Computed values

crystal, symmetry, system, functional, result
Cu1 Nd3 S7 Si1, P63, -, DFT (r2SCAN), volume per atom 21.7 A^3/atom
Ca4 O20 Tc5, C2/c, (010) surface plane, DFT (r2SCAN), H2 adsorption energy ΔE_ads in the molecular state from r2SCAN -0.10 eV
CaCu5-type YCu5, -, (30-31) surface plane, DFT (r2SCAN), electron work function 3.85 eV
BeAl2SbAsTe, P3m1, -, G0W0 with spin-orbit coupling, computed bandgap energy 1.33 eV
Bi1 Pd4 Pt4, I4/mmm, -, DFT (r2SCAN), calculated density 16.33 g/cm3; decomposition energy ΔEd (compound minus competing phases) 17 meV/atom; cohesive energy 4.70 eV per atom; total DOS at the Fermi energy 0.95 per eV per atom
Gd2Te2Se, R-3m, -, DFT (r2SCAN), maximum local magnetic moment 7.03 μ_B; saturation magnetisation μ_0M_s 0.00 T; FM stabilisation energy against the most favourable competing order -4 meV per magnetic atom
WIr, P4/mmm, (201) surface, DFT (r2SCAN), surface energy 3.33 J/m^2
Ag1 Mo1 S4 Ta1, P2/m, -, r²SCAN+rVV10, modulus of rigidity 34 GPa; Young's modulus E 88 GPa
Be4 Cs1 P3, P4/mmm, (001) surface plane, DFT (r2SCAN), ionization energy 0.91 eV
Ba6 O26 Sr21, I4mm, -, DFT (r2SCAN), net magnetic moment μ 0.00 Bohr magnetons per atom
Mo1 S1 Se1, Pmma, -, DFT (r2SCAN), modulus of rigidity 27 GPa; Young's modulus E 65 GPa
N1 Pb1 Ti2, P-3m1, -, "a learned potential, on a structure that the potential relaxed and DFT didn't", "volume after relaxation with a machine-learning interatomic potential instead of DFT 16.17 A^3/atom; formation energy from a machine-learning potential on its own relaxed structure without DFT relaxation -0.904 eV per atom; energy relative to competing phases from a machine-learning potential, on a geometry optimized with the potential but not with DFT 96 meV/atom"
Ir1 S6 Sc1 Y2, P21/c, -, DFT (r2SCAN), net magnetic moment μ 0.00 Bohr magnetons per atom
Al4 Ge3 O12, P21212, -, "r²SCAN, without spin-orbit coupling, at 300 K", DOS effective mass of electrons mde 0.41 mₑ; hole density-of-states effective mass 6.98 mₑ
Ba5 O9 Sr2, I4/mmm, (001) surface plane, DFT (r2SCAN), H2O adsorption energy -0.48 eV
C1 O2 Ta2 Ti1, Pm, -, DFT (r2SCAN), volume per atom 11.3 A^3/atom